First-principles data

ordered In0.6Al0.4As0.4Sb0.6 [Imm2] was studied in GGA-PBE (remark: without LO-TO splitting), where its top optical phonon equals 318 cm-1.